Formula; Symmetry; Theory; Mean electron effective mass [m_e]
ScIn2AlO6; R3; GGA-PBE; 0.30